Computed values

- reaction Co(acac)2(g) + 16 N2O(g) → Co(s) + 10 CO2(g) + 7 H2(g) + 16 N2(g), acac: acetylacetonate: r2SCAN+rVV10//rev-vdW-DF2 (remark: this method missed its lab check, putting depositions too far uphill) electronic reaction energy -35.49 eV, reaction free energy with each gas at 1 bar (200 °C) -48.04 eV, reaction free energy with each gas at 1 bar (300 °C) -50.22 eV, reaction free energy with each gas at 1 bar (400 °C) -52.45 eV
- reaction Zr(N(CH3)2)4(g) + Si2H6(g) → ZrSi2(s) + 4 CH3NCH2(g) + 5 H2(g): optB88-vdW//rev-vdW-DF2 (remark: this method missed its lab check, putting depositions too far uphill) electronic reaction energy 4.41 eV, reaction free energy with each gas at 1 bar (200 °C) -0.54 eV, reaction free energy with each gas at 1 bar (300 °C) -1.41 eV, reaction free energy with each gas at 1 bar (400 °C) -2.28 eV
- reaction 1/4 [CuCl]4(g) + 1/4 B2H6(g) → Cu(s) + 1/2 BHCl2(g) + 1/2 H2(g): optB88-vdW//rev-vdW-DF2 (remark: this method missed its lab check, putting depositions too far uphill) electronic reaction energy -0.48 eV, reaction free energy with each gas at 1 bar (200 °C) -0.79 eV, reaction free energy with each gas at 1 bar (300 °C) -0.84 eV, reaction free energy with each gas at 1 bar (400 °C) -0.89 eV
- reaction Ni(acac)2(g) + 1/2 (CH3)3CNH2(g) → Ni(s) + 2 Hacac(g) + 3/4 C2H4(g) + 1/2 HCN(g), Hacac: acetylacetone (enol), acac: acetylacetonate: optB88-vdW//rev-vdW-DF2 (remark: this method missed its lab check, putting depositions too far uphill) electronic reaction energy 1.65 eV, reaction free energy with each gas at 1 bar (200 °C) -0.01 eV, reaction free energy with each gas at 1 bar (300 °C) -0.32 eV, reaction free energy with each gas at 1 bar (400 °C) -0.62 eV
- reaction 21/2 [AlH(CH3)2]2(g) + 3 [CuI]3(g) → Cu9Al4(s) + 8 Al(CH3)3(g) + 9 Al(CH3)2I(g) + 21/2 H2(g): rev-vdW-DF2 (remark: this method missed its lab check, putting depositions too far uphill) electronic reaction energy -4.68 eV, reaction free energy with each gas at 1 bar (200 °C) -14.73 eV, reaction free energy with each gas at 1 bar (300 °C) -16.66 eV, reaction free energy with each gas at 1 bar (400 °C) -18.60 eV
- HfF4 + SiHCl3 reaction HfF4(g) + 5 SiHCl3(g) → HfSi(s) + 4 SiCl3F(g) + H2(g) + 3 HCl(g): optB88-vdW//rev-vdW-DF2 (remark: this method missed its lab check, putting depositions too far uphill) electronic reaction energy 2.49 eV, reaction free energy with each gas at 1 bar (200 °C) 1.52 eV, reaction free energy with each gas at 1 bar (300 °C) 1.33 eV, reaction free energy with each gas at 1 bar (400 °C) 1.14 eV
- reaction 2 Co(s) + SiH4(g) → Co2Si(s) + 2 H2(g): RPBE//rev-vdW-DF2 (remark: not checked against measurements) electronic reaction energy -1.20 eV, reaction free energy with each gas at 1 bar (200 °C) -1.69 eV, reaction free energy with each gas at 1 bar (300 °C) -1.78 eV, reaction free energy with each gas at 1 bar (400 °C) -1.87 eV
- MoI4(g) + 4 BH3(g) → Mo(s) + 4 BH2I(g) + 2 H2(g): rev-vdW-DF2 (remark: this method missed its lab check, putting depositions too far uphill) electronic reaction energy -1.88 eV, reaction free energy with each gas at 1 bar (200 °C) -2.53 eV, reaction free energy with each gas at 1 bar (300 °C) -2.65 eV, reaction free energy with each gas at 1 bar (400 °C) -2.76 eV
- overall reaction TiCl4(g) + 8 SiH3Cl(g) = TiSi2(s) + 6 SiH2Cl2(g) + 6 H2(g): optB88-vdW//rev-vdW-DF2 (remark: this method missed its lab check, putting depositions too far uphill) electronic reaction energy -0.21 eV, reaction free energy with each gas at 1 bar (200 °C) -1.65 eV, reaction free energy with each gas at 1 bar (300 °C) -1.92 eV, reaction free energy with each gas at 1 bar (400 °C) -2.19 eV
- reaction CoCp2(g) + 10/3 SiH2Cl2(g) → CoSi2(s) + 2/3 CpH(g) + 4/3 SiHCl3(g) + 10/3 C2H2(g) + H2(g) + 8/3 HCl(g): optB88-vdW//rev-vdW-DF2 (remark: this method missed its lab check, putting depositions too far uphill) electronic reaction energy 7.09 eV, reaction free energy with each gas at 1 bar (200 °C) 3.65 eV, reaction free energy with each gas at 1 bar (300 °C) 3.00 eV, reaction free energy with each gas at 1 bar (400 °C) 2.35 eV
- WBr5(g) + 5/2 H2O(g) → W(s) + 5/4 O2(g) + 5 HBr(g): rev-vdW-DF2 (remark: this method missed its lab check, putting depositions too far uphill) electronic reaction energy 6.98 eV, reaction free energy with each gas at 1 bar (200 °C) 4.77 eV, reaction free energy with each gas at 1 bar (300 °C) 4.42 eV, reaction free energy with each gas at 1 bar (400 °C) 4.08 eV
- the reaction Ni(iPr-amd)2(g) + 2 SiH2I2(g) → NiSi2(s) + 2 CH3CH(CH3)NCHCH3(g) + 2 C2H2(g) + 2 HCN(g) + 3 H2(g) + 4 HI(g), iPr-amd: N,N'-diisopropylacetamidinate: RPBE//rev-vdW-DF2 (remark: this method missed its lab check, putting depositions too far uphill) electronic reaction energy 8.90 eV, reaction free energy with each gas at 1 bar (200 °C) 0.55 eV, reaction free energy with each gas at 1 bar (300 °C) -0.91 eV, reaction free energy with each gas at 1 bar (400 °C) -2.37 eV